Crystal, Symmetry, System, Method, Remark, Result
AuBi2F12, P-1, -, PET-MAD-S 1.6 (machine-learned potential), doubtful: it includes the strain energy of another functional's geometry, formation energy per atom -1.76 eV per atom
MgLaCu₂, P6₃/mmc, -, r2SCAN, -, calculated E_g 0.00 eV
AuCuSn₂, P1̄, -, r2SCAN+SOC, -, DOS near E_F (about ±0.4 eV) 0.343 states/eV per atom
In₇P₂As₄Sb, P1, "neutral v_As center (site 3 of 4), 42-atom host supercell, chemical potentials taken from the elemental phases", PBEsol, doubtful, formation enthalpy 2.28 eV
Mg3RhAg2, P4/mmm, "(101) surface, 9.1 Å film", r2SCAN+SOC, -, DOS near E_F (about ±0.2 eV) 0.344 states/eV per atom
Sr₂Mg₆Zn₃(101̄0), P6̄2m, slab thickness = 7.4 Å, r2SCAN, -, work function φ 3.27 eV
K2Pd3Te4, Fmmm, -, HSE12, -, calculated widest DOS gap near the Fermi level E_F 1.196 eV; calculated electronic gap between occupied and empty levels 1.196 eV
SrPbCuO₂F₂, Cmcm, -, PBEsol, -, formation energy per atom -2.05 eV per atom
FeCoNi₃(110), I4mm, slab thickness = 6.9 Å, HSE06, "doubtful: the cells may be in different spin or electronic states, so their differences needn't come from the stated change", net spin moment 1.53 μB/atom
Hf2SiAsTe2, -, "neutral Hf-on-Te antisite in a sheet, 54-atom cell", r2SCAN, -, DOS near E_F (about ±0.4 eV) 0.271 states/eV per atom
YIrO₄(001), P2₁/c, slab thickness = 3.6 Å, SCAN+rVV10, -, CBM depth below vacuum 4.43 eV
CaAlSi, I4₁md, -, PBEsol, -, lowest q = 0 optical phonon frequency ν_opt (minus sign if imaginary) 119.2 cm⁻¹
Pd₈Cu, I4/mmm, -, EAM (force field), -, cell volume per atom 14.5 Å³ per atom
CaCu₆Sb₄, P3, "neutral Ca_Sb center (9-fold site), calculated in a cell of 33 atoms", HSE06, -, DOS near E_F (about ±0.4 eV) 0.287 states/eV per atom
VFe₂Pt₉, P4/mmm, "neutral Va_V center, calculated in a cell of 48 atoms", r2SCAN, -, average outward displacement of the defect's nearest neighbors -0.005 Å; displacement d_max of the most displaced host atom 0.049 Å
KNaZnCdBiSb, Cm, -, r2SCAN, -, average distance between Zn and its 7 nearest neighbours 3.157 Å
Cu3Au3Ag2In6Sn2, Fmm2, -, r2SCAN, -, cell volume per atom 20.0 Å³ per atom
ordered Ga₀.₂₅Al₀.₇₅As, P3m1, "neutral Ga_As center (site 4 of 4), calculated in a cell of 32 atoms", vdW-DF-C09, doubtful, net spin magnetisation per cell 0.052 μ_B
NaO₂Br(010), P2₁/c, slab thickness = 11.3 Å, HSE06, -, VBM depth below vacuum 5.46 eV
MgBeSe₂, P3m1, -, PBEsol, -, cell volume per atom 21.3 Å³ per atom
TiMo₃Se₂Te₆, P3m1, -, r2SCAN+SOC, -, DOS near E_F (about ±0.4 eV) 0.237 states/eV per atom
B2 CoSi, -, "Li_Si center, 1 in every 16 substituted", PET-OMat-S (machine-learned potential), -, substitution energy -1.06 eV
AgHg₂InSe₄, I4̄2m, -, mBEEF, -, cell volume per atom 29.0 Å³ per atom
YRu6As4, P-6m2, "neutral Y interstitial, 33-atom cell", HSE06, -, DOS near E_F (about ±0.4 eV) 0.316 states/eV per atom
Ga2SnTe, I-42d, "Cd substituting for Ga, 25% Cd", HSE06, -, calculated electronic gap between occupied and empty levels 0.000 eV
La₂AgF₈, C2/m, "Ca_La center, 1 in every 6 substituted", r2SCAN, -, substitution energy 4.02 eV
Ba₂SrIn, P4mm, -, r2SCAN, -, unit-cell parameter a 4.224 Å; unit cell dimension c 11.19 Å
Hf₂Ir₂CoNiAl₂, P4̄m2, "Pt_Ir center (site 1 of 2), 1 in every 8 substituted", optPBE-vdW, -, DOS near E_F (about ±0.4 eV) 0.540 states/eV per atom; spin polarization near the Fermi level 7.61 %; largest atomic spin magnetic moment 1.070 μ_B
CrZrTaC₃, Imm2, -, r2SCAN, -, DOS near E_F (about ±0.4 eV) 0.280 states/eV per atom; spin polarization near the Fermi level 36.49 %; largest atomic spin magnetic moment 2.477 μ_B
In₄Ga₂As₅Sb, P2, "neutral v_Ga center, 24-atom host supercell, chemical potentials taken from the elemental phases", optPBE-vdW, -, formation enthalpy 2.74 eV
LuBiO₄(010), C2/c, slab thickness = 16.4 Å, HSEsol+SOC, -, VBM depth below vacuum 8.35 eV
PtPdNi4, F-43m, "neutral Ni vacancy, 24-atom cell", HSE06, "doubtful: the run may have ended in a false, metastable or unconverged electronic or spin state", DOS near E_F (about ±0.4 eV) 0.316 states/eV per atom; spin polarization near the Fermi level -33.90 %; net spin magnetisation per cell 15.61 μ_B; largest atomic spin magnetic moment 1.104 μ_B